When SrCaV2O7 (C2) is calculated with PET-OMAD-S (machine-learned potential), the lowest optical phonon at the zone centre (negative if imaginary) is 80.77 cm⁻¹. When HfO (P-62m) (-2% uniaxial strain along [11-20]) is calculated with PBEsol, the volume is 12 Å³/atom.